Simulation summary

Task: estimate the r2SCAN result for YInN₂ (P3m1).
Answer: crystal density 6.27 g/cc, signed distance to the hull of all other phases (positive above) 104 meV atom⁻¹ and cohesive energy (E_coh) 4.95 eV per atom

Task: estimate the r2SCAN result for Sm₃NiAlO₇ (P6₃).
Answer: crystal density 7.10 g/cc and signed distance to the hull of all other phases (positive above) 36 meV atom⁻¹

Task: estimate the r2SCAN result for Na2Ga2O(BO3)2 (P-31c).
Answer: crystal density 3.33 g/cc, signed distance to the hull of all other phases (positive above) 30 meV atom⁻¹ and cohesive energy (E_coh) 5.37 eV per atom

Q: What does r2SCAN give for Mn2FeGe (F-43m)?
A: The crystal density is 7.68 g/cc, the signed distance to the hull of all other phases (positive above) is 88 meV atom⁻¹, the cohesive energy (E_coh) is 3.80 eV per atom and the N(E_F) is 0.59 per eV per atom.

Task: estimate the r2SCAN+U result for MnAuAlO4 (P2/c).
Answer: crystal density 6.64 g/cc

Task: estimate the r2SCAN result for Mg9Ni7Sn8 (F-43m).
Answer: crystal density 5.63 g/cc, signed distance to the hull of all other phases (positive above) 68 meV atom⁻¹, cohesive energy (E_coh) 3.29 eV per atom and N(E_F) 0.49 per eV per atom

Task: estimate the r2SCAN+rVV10 result for zinc-blende BeSe (F-43m).
Answer: crystal density 4.28 g/cc, signed distance to the hull of all other phases (positive above) -943 meV atom⁻¹ and cohesive energy (E_coh) 4.24 eV per atom
Experimentally, it has a density of 4.315 g/cm³ (sphalerite) and a cohesive energy of 725 kJ/mol (heats of formation).

Q: What does r2SCAN+rVV10 give for InP (P42/mnm)?
A: The crystal density is 4.51 g/cc, the signed distance to the hull of all other phases (positive above) is 79 meV atom⁻¹ and the cohesive energy (E_coh) is 3.37 eV per atom.
Experimentally, InP (F-43m) has a density of 4.79 g/cm³ (300 K). Experimentally, InP (zincblende, F-43m) has a cohesive energy of 159 kcal/mol.